DFT results

## Cd3HgZn2Te6 (space group P3m1)
DFT-PBEsol results
volume: 32.1 Å³/atom